Formula, Case, Theory, Displacement of Sc from the lattice site in charge state +1 [angstrom]
rutile TiO2, Sc at the Ti position, HSE06, 0.13